Calculated properties

- Sr$_{2}$SiO$_{4}$ [Fd-3m]: r²SCAN mean atomic volume 14 A^3/atom